First-principles data

r2SCAN+rVV10 gives one Pb atom on free-standing graphene with a four-atom hole (one C and its three neighbours) whose 6 rim atoms each carry one H (at the transition state for passing through) a perpendicular distance from the mid-plane of the sheet of 0.33 Å, a QB(Pb) of 0.90 e, a Hirshfeld spin population of Pb, N↑ − N↓ of 0.00 μ_B, a total magnetization of 0 μ_B, a minimum Pb–C separation of 2.32 Å and a sheet deformation energy of 2.87 eV.

r2SCAN+rVV10 gives single Pt atom on unsupported graphene with one V_C point defect (at the highest point of the minimum-energy path through the sheet) a perpendicular distance from the mid-plane of the sheet of 0.30 Å, a QB(Pt) of 0.36 e, a Hirshfeld spin population of Pt, N↑ − N↓ of 0.00 μ_B, a total magnetization of 0 μ_B, a minimum Pt–C separation of 1.81 Å and a sheet deformation energy of 2.77 eV.

r2SCAN+rVV10 gives one Cu atom on free-standing graphene with a divacancy whose 4 rim atoms are replaced by N and O in turn (where it lands) (remark: this method missed its lab check) a perpendicular distance from the mid-plane of the sheet of 0.46 Å.

r2SCAN+rVV10 predicts that one Co atom on suspended single-layer 1H-MoSe2 with two adjacent Se2 double vacancies, each an empty column (in its most strongly bound position) has a perpendicular distance from the mid-plane of the sheet of 1.19 Å, a QB(Co) of 0.25 e, a Hirshfeld spin population of Co, N↑ − N↓ of 1.89 μ_B, a total magnetization of 3 μ_B, a minimum Co–Se separation of 2.42 Å and a minimum Co–Mo separation of 2.42 Å.

r2SCAN+rVV10 predicts that one Cu atom on free-standing pristine monolayer 1H-MoTe2 (at its deepest site) has a perpendicular distance from the mid-plane of the sheet of 0.74 Å, a QB(Cu) of -0.14 e, a Hirshfeld spin population of Cu, N↑ − N↓ of 0.06 μ_B, a total magnetization of 1 μ_B, a minimum Cu–Mo separation of 2.44 Å and a minimum Cu–Te separation of 2.45 Å.

r2SCAN+rVV10 gives Nb (single atom) / free-standing pristine 1L 1T-PtSe2 (relaxed adsorption geometry) (remark: this method missed its lab check) a perpendicular distance from the mid-plane of the sheet of 0.47 Å.

r2SCAN+rVV10 predicts that Cs (single atom) / free-standing pristine 1L 1T-HfS2 (relaxed adsorption geometry) (remark: this method missed its lab check) has a perpendicular distance from the mid-plane of the sheet of 4.11 Å.

r2SCAN+rVV10 predicts that one K atom on suspended single-layer 1T-HfSe2 with a closest-spaced pair of V_Se, one per face (at the highest point of the minimum-energy path through the sheet) has a perpendicular distance from the mid-plane of the sheet of 0.10 Å, a QB(K) of 0.79 e, a minimum K–Se separation of 3.10 Å, a minimum K–Hf separation of 3.49 Å and a sheet deformation energy of 2.08 eV.

r2SCAN+rVV10 gives one Au atom on free-standing pristine monolayer 1H-WS2 (at the transition state for passing through) a perpendicular distance from the mid-plane of the sheet of 0.00 Å, a QB(Au) of -0.22 e, a Hirshfeld spin population of Au, N↑ − N↓ of 0.08 μ_B, a total magnetization of 1 μ_B, a minimum Au–S separation of 2.36 Å and a minimum Au–W separation of 2.42 Å.

r2SCAN+rVV10 predicts that one Pd atom on free-standing graphene with a divacancy whose 4 rim atoms are replaced by N and O in turn (at the transition state for passing through) has a perpendicular distance from the mid-plane of the sheet of 1.15 Å, a QB(Pd) of 0.58 e, a minimum Pd–N separation of 2.05 Å and a sheet deformation energy of 0.34 eV.

r2SCAN+rVV10 predicts that one Ca atom on free-standing graphene with a divacancy (at the transition state for passing through) has a perpendicular distance from the mid-plane of the sheet of 0.00 Å, a QB(Ca) of 1.35 e, a Hirshfeld spin population of Ca, N↑ − N↓ of 0.00 μ_B, a total magnetization of 0 μ_B, a minimum Ca–C separation of 2.17 Å and a sheet deformation energy of 4.04 eV.

rev-vdW-DF2 predicts that single Zr atom on freestanding pristine monolayer TaS2 in the 1H phase (relaxed adsorption geometry) (remark: the same calculation in r2SCAN+rVV10 missed its lab check) has a perpendicular distance from the mid-plane of the sheet of 2.48 Å.

r2SCAN+rVV10 predicts that one Ta atom on free-standing pristine monolayer 1T-SnS2 (where it lands) (remark: this method missed its lab check) has a perpendicular distance from the mid-plane of the sheet of 1.81 Å.

r2SCAN+rVV10 predicts that one Mo atom on free-standing pristine monolayer 1H-WSe2 (where it lands) (remark: this method missed its lab check) has a perpendicular distance from the mid-plane of the sheet of 3.78 Å.

r2SCAN+rVV10 predicts that one W atom on free-standing pristine monolayer h-BN, at 4% biaxial tension (at the highest point of the minimum-energy path through the sheet) has a perpendicular distance from the mid-plane of the sheet of 0.47 Å, a QB(W) of 1.17 e, a Hirshfeld spin population of W, N↑ − N↓ of 0.12 μ_B, a total magnetization of 0 μ_B, a minimum W–N separation of 1.94 Å and a minimum W–B separation of 2.00 Å.

r2SCAN+rVV10 predicts that single Fe atom on unsupported graphene with one V_C point defect (at the highest point of the minimum-energy path through the sheet) (remark: an electronic state is unsure) has a perpendicular distance from the mid-plane of the sheet of 0.19 Å, a QB(Fe) of 0.80 e, a minimum Fe–C separation of 1.68 Å and a sheet deformation energy of 1.55 eV.